r²SCAN gives As incorporated on the Te sublattice in ordered GeSe0.5Te0.5 (R3m, #160) (1 of 7 replaced) a substitution energy of 0.49 eV.